crystal, symmetry, method, Poisson's ratio νH in the Hill approximation, isotropic aggregate VP [km/s], "speed of sound (shear waves, polycrystal) [km/s]", θD^el [K]
MoIr7, Fm-3m, HSEsol, 0.225, 6.023, 3.589, 492.7
Zr6PdSb, Pm-3, PBEsol, 0.301, 4.959, 2.648, 321.9
calcium nitride fluoride, Fd-3m, PET-MAD-S 1.6 (machine-learned potential), 0.214, 6.830, 4.122, 545.4
NaSrP, F-43m, PBEsol, 0.264, 4.681, 2.650, 287.9
TiWP2, P-3m1, PBEsol, 0.225, 6.650, 3.963, 537.4
gallium antimonate, F-43m, HSE06, 0.393, 6.572, 2.755, 318.0
CoPt2Ni, P2/m, PBEsol, 0.301, 5.030, 2.682, 378.8
Ti4C3N, Pm-3m, LDA, 0.203, 10.52, 6.421, 996.2